- Ta$_2$VC$_2$ (R$\bar{3}$m, no. 166), (11$\bar{2}$0) facet, 7.7 Å thick: r2SCAN+SOC WF 3.56 eV
- Heusler NbCo$_2$Ga, (110) facet, 8.3 Å thick: BLYP WF 3.77 eV
- Nb$_{10}$Ge$_7$ (P$\bar{3}$1m, no. 162), (10$\bar{1}$0) facet, 13.4 Å thick: HSE12s WF 4.66 eV
- TaNi$_7$As$_2$ (I4/mmm, no. 139), (100) facet, 5.5 Å thick: GGA-PBEsol WF 4.64 eV
- Rh$_2$Ge, thin film exposing the (100) face, t ≈ 11 Å, outermost Rh atoms replaced with Au: LDA WF 4.93 eV
- MgScNiCu (F$\bar{4}$3m, no. 216), (110) facet, 4.4 Å thick: HSE WF 3.23 eV
- Sc$_2$PtSn (P4/mmm, no. 123), (110) facet, 4.6 Å thick: r²SCAN WF 3.77 eV
- Co$_2$NiAl (R3m, no. 160), (11$\bar{2}$0) facet, 6.4 Å thick: r²SCAN (remark: doubtful) WF 4.41 eV